PBEsol run on NiTiSi2 (Pmn21), (100) surface, 5.7 Å thin film finished: average nearest-neighbor distance = 2.397 Å, slab thickness d between the centres of the outermost atoms = 4.080 Å, min. internuclear distance = 2.292 Å
PBE run on scheelite-type WPbO4, (001) surface, 6.1 Å thin film finished: conduction band minimum below the vacuum level = 3.75 eV
PBEsol run on rock-salt LaO (Fm-3m), N substituting for O, 1 in 16 finished: substitution energy = 2.66 eV
MACE-MPA-0 (machine-learned potential) run on FeZr2 (I4/mcm), (101) surface, 10.4 Å thin film finished: surface energy = 1.80 J/m^2
r2SCAN+D4 run on Bi8O8Te3Se (C2/m) finished: mean atomic volume = 19.7 A^3/atom
LAK run on Sn2GeSi5 (R3m), bismuth-on-silicon substitution (next to 4 Si), 1 out of 20 finished: near-Fermi-level density of states (DOS, window half-width ≈ 0.4 eV) = 0.120 states/eV per atom
PBEsol run on TaCo3 (R-3m), (0001) surface, 16.4 Å film finished: net magnetic moment μ = 0.24 Bohr magnetons per atom
PBE run on ZnMg5O6 (C2/m), fluorine-on-oxygen substitution (next to 6 Mg), 1 out of 12 finished: lattice parameter a = 15.86 Å, cell parameter along the b axis = 3.055 Å, lattice parameter c = 5.296 Å, average distance from the dopant site to its 6 nearest neighbors = 2.257 Å, per-atom volume change ΔV/V0 = 4.207 %
PBE run on AlInO3 (C2/m), neutral missing indium atom, cell size N_atoms = 30 finished: total magnetic moment per cell = 3 μB, largest local spin magnetic moment μ_spin = 0.639 μB
PBEsol run on HfZrTi2O8 (Pm) finished: mean atomic volume = 10.6 A^3/atom
SevenNet-0 (machine-learned potential) run on OsRuAs4 (P2/m), neutral As vacancy (next to 1 As, 1 Os and 2 Ru), 24-atom cell, from the pure elements finished: formation enthalpy = 2.02 eV
LDA run on ZrHf2S4TeSe (Cm) finished: mean atomic volume = 23.2 A^3/atom
PBEsol run on Mo2LiNaO6 (R32) finished: mean atomic volume = 10.9 A^3/atom
LDA run on TaSi (P63/mmc), (0001) surface, 4.9 Å film (remark: doubtful) finished: near-Fermi-level density of states (DOS, window half-width ≈ 0.2 eV) = 1.005 states/eV per atom
PET-MAD-S 1.6+D3(BJ) (machine-learned potential) run on Sc3Al2InN6 (Cm) finished: transverse acoustic velocity vT in polycrystalline form = 4.918 km/s, θD from elastic constants = 740.9 K
MEAM (force field) run on Co3Fe (Pm-3m), (111) surface, 8.0 Å thin film finished: surface energy = 2.12 J/m^2